## adsorbate-free Ru(0001), Nb atom (bonded to 5 Cl, and to 3 Ru of the surface) of intact adsorbed NbCl5, coverage 0.99 × 10¹⁴ cm⁻²
PBEsol ΔSCF on r²SCAN+rVV10 geometries results
remark: its lab check passed, but had no case like this; its calibration, in a metal, may not carry over; less sure for a transition metal in a compound
Nb 3d5/2 binding energy (referenced to the Fermi level, calibrated to one measured line): 204.12 eV

## Si-N hydrolysis in Si(NHSiH3)3-NH2 (SiN cluster model, aqueous, F⁻-assisted), with 3 extra explicit water molecules and 1 M etchant, via an associative route
B3LYP-D4/C-PCM results
remark: this method missed its lab check; ωB97M-V's Si-N barriers are far below those from measured etch rates
ΔG at 25 °C from the lower to the upper of the two points defining the ωB97M-V barrier: 99.1 kJ mol⁻¹

## N on O's site in amorphous InGaZnO4, at an O site originally bonded to Ga at 1.81 Å, Zn at 2.00 Å, In at 2.10 Å
DD-PBE0 results
remark: a learned potential made the glass; not checked against measurements, and a related check on crystals missed; one site in one model
(+1/-1) thermodynamic transition level below the conduction band edge: 1.09 eV
(+1/-1) thermodynamic transition level above the valence band edge: 2.20 eV

## reaction [Cu(H2O)4]⁺ + C2H2O2S²⁻ ⇌ [Cu(C2H2O2S)(H2O)2]⁻ + 2 H2O in aqueous solution, ligand, in any protonation state: thioglycolate
r²SCAN-D4/SMD//B3LYP-D4 with no outer waters results
remark: the same calculation in ωB97M-V/SMD missed its lab check; the method's mean absolute error on like measurements is 8.8 log units
base-10 logarithm of the binding constant K at 25 °C: 25.5

## clean Si-Co-Si trilayer-terminated CoSi2(111), Cl atom (bonded to Si and Co of the surface) of reacted Si2Cl6 (split into Cl5Si2 (on Co) and Cl (on Co and Si)), coverage 0.91 × 10¹⁴ cm⁻²
RPBE ΔSCF on r²SCAN+rVV10 geometries results
remark: its lab check passed, but had no case like this; other products may be lower
Cl 2p3/2 binding energy (referenced to the Fermi level, calibrated to one measured line): 198.76 eV

## non-crystalline SiO2 with 4.1 surface OH groups per square nanometer, reaction O-[C4H12NSi]* + HfCp2Me2 → O-Hf(C5H5)2Me* + [C4H12NSi]Me (HfCp2Me2 = bis(cyclopentadienyl)dimethylhafnium) at a full inhibitor layer of bis(dimethylamino)dimethylsilane (bound by SiMe2(NMe2)2 + H* → SiC4H12N* + C2H7N; 2.1 per nm²), less one molecule per cell,, 1.45 nm² slab cell, gas phase at 10 Pa
transition-state theory on r²SCAN+rVV10 results
remark: not checked against measurements; a higher saddle may lie on the way; from a constrained structure, not a true saddle; one patch of a glass that a learned potential made; the reference layer relaxed to a lower form; the slab has a lower form; with estimated vibrations
log10 of net reaction events per site per second at 150 °C, disregarding competing reactions: -28.4
log10 of net reaction events per site per second at 250 °C, disregarding competing reactions: -23.3
log10 of net reaction events per site per second at 350 °C, disregarding competing reactions: -19.8

## gaseous SiOCl, name: chlorooxosilicon
CCSD(T)//ωB97X-D3(BJ) results
remark: not checked against measurements
vertical IP: 10.07 eV
VEA: 2.64 eV
adiabatic electron affinity: 3.17 eV
vertical detachment energy of the anion: 3.69 eV

## 3-layer stack of GaSe in AbbA BccB AbbA stacking, atomic planes listed from the bottom, A/B/C for anions and a/b/c for cations
optB86b-vdW results
remark: not checked against measurements
Ev vs. top-surface vacuum level: -5.470 eV
conduction band edge with respect to the vacuum level above the slab: -4.240 eV

## aluminum nitride, Zr–vacancy complex (ZrAl–VN), lowest-energy configuration for each charge state
DFT-HSE06 results
remark: not checked against measurements
formation energy change ΔE_form at the VBM for defect charge -1 and a -1.5% hydrostatic change in cell volume: 143 meV
formation energy change ΔE_form at the VBM for defect charge -1 and a +1.5% hydrostatic change in cell volume: -148 meV
change in defect formation energy at -2% biaxial strain in the (001) plane for charge state -1, with the Fermi level at the VBM: 450 meV
change in defect formation energy at +2% biaxial strain in the (001) plane for charge state -1, with the Fermi level at the VBM: -523 meV
formation energy at -1% strain under [100] uniaxial stress relative to the unstrained crystal, charge state -1, energetically most favourable orientation, Fermi level at the valence band maximum: 71 meV
formation energy at +1% strain under [100] uniaxial stress relative to the unstrained crystal, charge state -1, energetically most favourable orientation, Fermi level at the valence band maximum: -128 meV

## baddeleyite (zirconia), F–H complex (F_O–H_i), charge 0, on the O site with 3 Zr at 2.05 to 2.16 Å, atom: O with 4 Zr at 2.08 to 2.30 Å, 4.0 Å from the defect
r²SCAN ΔSCF results
remark: such values missed their lab check
oxygen 1s core-electron binding energy minus its value at the same site in the defect-free lattice: 0.24 eV
O 1s BE shift referenced to the mean over O sites in the pristine host: 0.46 eV
initial-state term of ΔEB(O 1s) (defective minus perfect crystal, same site): 0.22 eV
screening contribution to the O 1s binding-energy shift with respect to the corresponding site in the pristine crystal: 0.02 eV

## gaseous SnH2(vinyl), name: dihydrido(vinyl)tin
binary-encounter-Bethe (BEB) theory on Hartree-Fock orbitals with an ωB97M-V threshold results
remark: not checked against measurements
peak total electron-impact ionisation cross-section: 9.90 Å²
incident electron energy at maximum ionization cross section: 61 eV

## bare C54-TiSi2(001), reaction Hf(NMe2)4 → Hf(NMe2)3* + NMe2* (Hf(NMe2)4 = tetrakis(dimethylamido)hafnium) at a full inhibitor layer of butanal (bound by butanal → C4H7O* + H*; 3.8 per nm²), less one molecule per cell,, 1.57 nm² cell
r²SCAN+rVV10 results
remark: not checked against measurements; the inhibitors move aside, over an unknown barrier; the slab has a lower form
E(adsorbed products) − E(separated reactants): 0.63 eV

## the aqueous equilibrium [Co(C2H3O2)(H2O)5]⁺ + C2H3O2⁻ ⇌ [Co(C2H3O2)2(H2O)4] + H2O, ligand, in any protonation state: acetate
PBE0-D3(BJ)/SMD//B3LYP-D4 with 12 explicit outer waters results
remark: the same calculation in ωB97M-V/SMD missed its lab check; the method's mean absolute error on like measurements is 2.2 log units
base-10 logarithm of the binding constant K at 25 °C: 2.5

## FNO adsorbed on the hydroxylated (0001) surface of α-Al2O3, with 15.3 bridging OH groups per nm², molecularly adsorbed at 0.73 per nm²
ωB97M-V//r²SCAN+rVV10 results
remark: not checked against measurements
adsorption energy, negative when adsorption is favourable: -0.40 eV

## a free-standing (0001) film of 6 cation layers cut from wurtzite (P63mc) GaN, bare
r²SCAN on r²SCAN+rVV10 geometries results
remark: not checked against measurements; unsure, as the film's gap is nearly or fully closed in r2SCAN+rVV10; includes the effect of the field from its faces' net charge
surface excess energy per unit area relative to the parent crystal, averaged over both sides: 3.296 J/m^2
total energy with respect to the bulk wurtzite structure (space group P63mc): 602.4 meV per cation

## MoP [P-6m2], Ru on P's site, rich limits set by the pure elements or spontaneous vacancies, ignoring other compounds
DFT-r2SCAN results
remark: not checked against measurements
E_sol(Ru), Mo-rich, μ_Ru = E_bulk(Ru): 3.19 eV
E_sol(Ru), P-rich, μ_Ru = E_bulk(Ru): 4.60 eV

## SiO2 on (11-20)-oriented SiC (4H polytype), Si atom (bonded to 4 O at 1.61 to 1.64 Å; 2.8 Å from the defect's centre; 5.1 Å into the amorphous SiO2 from the interface) at an O vacancy (charge +2; 4.0 Å into the amorphous SiO2 from the interface) in a stack
PBEsol ΔSCF on HSE06 geometries results
remark: atoms' shifts narrowly missed their lab check; one small model of the interface; the frozen core made Si's shifts 12% too large in test molecules
Si 2p core-level shift (CLS) referenced to the same atom in the defect-free cell: 1.18 eV
initial-state contribution to the Si 2p core-level shift relative to the same atom without the defect: 1.23 eV
final-state term of ΔEB(Si 2p) relative to the same atom in the defect-free model: -0.05 eV

## amorphous Ga-Zn oxide (Ga:Zn = 1:5), Ga atom (neighbours O at 1.86, 1.86 and 1.87 Å; nearest metal Zn at 2.96 Å; 1.63 Å from the defect) with the most spin in its sphere at an O vacancy (charge +1; the missing O was bonded to 2 Ga and 1 Zn; nearest metals Ga at 1.6 Å, Zn at 2.0 Å, Ga at 2.9 Å, Zn at 3.0 Å and Ga at 3.4 Å)
HSE06 on r²SCAN geometries results
remark: not checked against measurements; a learned potential made the glass; this method's Ga and In couplings were 30 to 70% too small in two measured radicals; the isotropic part lacks core polarization; this form is never the stable one in HSE06
isotropic average Tr(A)/3 of the ⁶⁹Ga hyperfine tensor: 2006 MHz
⁶⁹Ga hyperfine tensor principal component with the smallest absolute value: 1932 MHz
intermediate-magnitude principal component of the gallium-69 hyperfine interaction: 1935 MHz
principal ⁶⁹Ga HFCC (largest in magnitude): 2152 MHz

## In on Se's site in free-standing monolayer 2H-MoSe2
DFT-HSE06 results
remark: a lower bound, as the guest's own compounds aren't counted; not checked against measurements
formation energy of the neutral defect (Mo-rich, In from solid In): 1.74 eV
formation energy of the neutral defect (Se-rich, In from solid In): 2.90 eV

## pristine TiN(100), surface Ti atom (bonded to 5 N, and to C of the adsorbate; level with the adsorbate-free surface's top heavy atom) beside intact adsorbed 1,3-dimethylimidazol-2-ylidene, coverage 0.86 × 10¹⁴ cm⁻²
RPBE ΔSCF on r²SCAN+rVV10 geometries results
remark: its lab check passed, but had no case like this; its calibration, in a metal, may not carry over; the hole is probably overscreened in this small cell
Ti 2p3/2 binding energy (referenced to the Fermi level, calibrated to one measured line): 454.88 eV

## diamond (carbon), interstitial Na atom (Na_i), [defect] = 1×10²⁰ cm⁻³, q = +1, ignoring scattering from mobile carriers
HSE06 (partly with r²SCAN force constants) + T-matrix and Boltzmann transport results
remark: the same calculation in r2SCAN missed its lab check on dopants that give free carriers; from a small supercell, whose images affect the defect strongly
phonon thermal conductivity kph at room temperature for a Casimir length of 20 nm: 56.6 W/m-K
phonon thermal conductivity kph at room temperature for a Casimir length of 100 nm: 134 W/m-K
phonon thermal conductivity kph at room temperature for a Casimir length of 1000 nm: 265 W/m-K

## tetragonal calcium nickel nitride [P4_2/mmc], relaxed using the r2SCAN functional
r²SCAN + Boltzmann transport with a constant mean free path results
remark: not checked against measurements
transverse ordinary magnetoresistance Δρ/ρ0 (three-axis mean, B × mean free path = 100 T·nm): 0.94 %
transverse ordinary magnetoresistance Δρ/ρ0 (three-axis mean, B × mean free path = 1000 T·nm): 28 %
orbital contribution to the longitudinal magnetoresistance at Bλ = 100 T nm, averaged over x, y and z: 0.42 %
orbital contribution to the longitudinal magnetoresistance at Bλ = 1000 T nm, averaged over x, y and z: 4.8 %

## SiH2Cl2* ⟶ SiHCl2* + H* at the Ni-terminated (100) facet of δ-phase Ni2Si (lattice constants b < a < c)
optB88-vdW//rev-vdW-DF2 results
remark: the same calculation in rev-vdW-DF2 missed its lab check; it probably has a faster way to split
forward activation barrier from the adsorbed reactant: 0.08 eV
apparent activation energy relative to the gas-phase reactant: -1.64 eV

## amorphous InGaO_x (In/Ga = 3/1), O atom (bonded to 2 In and 1 Ga; to 3 In and 1 Ga without the defect; 1.68 Å from the defect) at interstitial H (charge +1; as a hydroxyl; nearest metals In at 2.5 Å, In at 2.7 Å, In at 2.7 Å, In at 2.9 Å and In at 3.0 Å)
DFT-r2SCAN results
remark: such values missed their lab check; a learned potential made the glass; includes a lasting rearrangement of the glass
¹⁷O quadrupolar coupling constant C_Q: 3.06 MHz
EFG tensor asymmetry: 0.81